r²SCAN+rVV10 predicts that Fr4O5At (I4) has an in-plane (ab) electron effective mass of 4.6 m₀ and an electron effective mass along the c axis of 28 m₀.

r²SCAN+U gives Rb3Ce(PO4)2 (P-3m1, no. 164) an in-plane (ab) electron effective mass of 19 m₀.

r²SCAN gives BaRu(BO3)2 (R-3c) an in-plane (ab) electron effective mass of 3.2 m₀.

r²SCAN+rVV10 gives WOCl4 (I4) an in-plane (ab) electron effective mass of 2.1 m₀ and an electron effective mass along the c axis of 9.9 m₀.

r²SCAN+rVV10 predicts that K4AtBr3 (Cmmm) has an electron effective mass along a of 0.35 m₀, an effective mass of electrons along the crystallographic b axis of 0.36 m₀ and an electron effective mass along the c axis of 0.36 m₀.

r²SCAN+U predicts that Mg2CoV2O8 (Cmce, no. 64) has an electron effective mass along a of 3.6 m₀, an electron effective mass along the c axis of 5.1 m₀ and an effective mass of electrons along the crystallographic b axis of 19 m₀.

r²SCAN predicts that Tl2EuP4O12 (I-4, no. 82) has an in-plane (ab) electron effective mass of 3.6 m₀ and an electron effective mass along the c axis of 0.77 m₀.

r²SCAN predicts that Li4InTaO6 (C2, no. 5) has a m_e* (6° from [100]) of 0.70 m₀, an effective mass of electrons along the crystallographic b axis of 0.74 m₀ and an electron effective mass at 6° from the normal to the ab plane of 4.9 m₀.

r²SCAN+rVV10 predicts that Sn2O3 (R-3, no. 148) has an in-plane (ab) electron effective mass of 0.82 m₀ and an electron effective mass along the c axis of 2.3 m₀.

r²SCAN predicts that BaVS3 (Cc) has an effective mass of electrons along the crystallographic b axis of 2.1 m₀, a m_e* (22° from [100]) of 4.5 m₀ and an electron effective mass at 22° from the normal to the ab plane of 6.1 m₀.

r²SCAN gives YAgSe2 (P212121) an electron effective mass along a of 0.48 m₀, an effective mass of electrons along the crystallographic b axis of 1.5 m₀ and an electron effective mass along the c axis of 3.5 m₀.

r²SCAN+rVV10 gives Pt(IO3)4 (P-1, no. 2) a m_e* (12° from [11−1]) of 1.4 m₀, a m_e* (13° from [011]) of 2.0 m₀ and a m_e* (14° from [100]) of 2.8 m₀.

r²SCAN predicts that AgBF4 (Cmcm) has an effective mass of electrons along the crystallographic b axis of 0.62 m₀, an electron effective mass along a of 0.66 m₀ and an electron effective mass along the c axis of 0.66 m₀.

r²SCAN+rVV10 predicts that layered double perovskite Cs4Bi2CdCl12 has an in-plane (ab) electron effective mass of 0.64 m₀ and an electron effective mass along the c axis of 0.56 m₀.

r²SCAN gives YAgOSe (P4/nmm, no. 129) an in-plane (ab) electron effective mass of 0.26 m₀ and an electron effective mass along the c axis of 0.33 m₀.

r²SCAN predicts that Li3TbBi2S6 (C2/m, no. 12) has a m_e* (3° from [100]) of 0.35 m₀, an effective mass of electrons along the crystallographic b axis of 0.39 m₀ and an electron effective mass at 3° from the normal to the ab plane of 4.7 m₀.

r²SCAN gives Ag2PdP2O7 (C2/c, no. 15) an electron effective mass along the c axis of 1.2 m₀, an effective mass of electrons along the crystallographic b axis of 2.9 m₀ and an electron effective mass m* parallel to the reciprocal axis a* of 14 m₀.

r²SCAN+rVV10 gives C13H20O5 (P2_1, no. 4) an effective mass of electrons along the crystallographic b axis of 20 m₀ and an electron effective mass along the c axis of 26 m₀.

r²SCAN predicts that SrFeOS (P2_1/m, no. 11) has an effective mass of electrons along the crystallographic b axis of 1.0 m₀, an electron m* at 2° relative to the c axis of 1.2 m₀ and an electron effective mass at 2° from the normal to the bc plane of 5.2 m₀.

r²SCAN+rVV10 predicts that Ba3V2S7 (P6_3, no. 173) has an in-plane (ab) electron effective mass of 24 m₀ and an electron effective mass along the c axis of 2.2 m₀.

r²SCAN+U gives Lu2NiGeO6 (R-3, no. 148) an in-plane (ab) electron effective mass of 3.9 m₀ and an electron effective mass along the c axis of 4.2 m₀.

r²SCAN+U predicts that LiAc2CoO6 (I4/mmm, no. 139) has an in-plane (ab) electron effective mass of 3.0 m₀ and an electron effective mass along the c axis of 5.4 m₀.

r²SCAN+rVV10 gives C16H24CaN6O10S4 (P-1, no. 2) an electron effective mass at 8° from the normal to the bc plane of 10 m₀ and an electron effective mass at 8° from the b axis of 13 m₀.

r²SCAN predicts that BaSrLaBiO6 (P222, no. 16) has an electron effective mass along the c axis of 0.50 m₀, an electron effective mass along a of 0.59 m₀ and an effective mass of electrons along the crystallographic b axis of 0.60 m₀.

r²SCAN+rVV10 predicts that KSmGeSe4 (P2_1, no. 4) has an effective mass of electrons along the crystallographic b axis of 0.49 m₀, a m_e* (5° from [100]) of 2.1 m₀ and an electron effective mass at 5° from the normal to the ab plane of 23 m₀.

r²SCAN gives ZnScAlS4 (Imma) an effective mass of electrons along the crystallographic b axis of 0.29 m₀, an electron effective mass along the c axis of 0.47 m₀ and an electron effective mass along a of 0.55 m₀.

r²SCAN+rVV10 predicts that HI (C2/c) has an electron effective mass at 2° from the normal to the ab plane of 2.6 m₀ and an electron effective mass perpendicular to that direction of 0.39 m₀.

r²SCAN+U gives MnInO3 (P-1) an electron m* at 8° relative to the c axis of 2.1 m₀, a m_e* (16° from [100]) of 6.8 m₀ and a m_e* at 18° from the (010) plane normal of 14 m₀.

r²SCAN+rVV10 predicts that K3Ac3US8 (R-3m) has an in-plane (ab) electron effective mass of 21 m₀.

r²SCAN+U predicts that SnVF4 (Cmmm, no. 65) has an electron effective mass along the c axis of 0.38 m₀, an effective mass of electrons along the crystallographic b axis of 0.74 m₀ and an electron effective mass along a of 7.5 m₀.

r²SCAN+rVV10 predicts that InCl2F (Immm, no. 71) has an electron effective mass along a of 0.32 m₀, an electron effective mass along the c axis of 0.52 m₀ and an effective mass of electrons along the crystallographic b axis of 0.53 m₀.

r²SCAN gives Ag2CuPSe4 (I-4) an in-plane (ab) electron effective mass of 0.12 m₀ and an electron effective mass along the c axis of 0.11 m₀.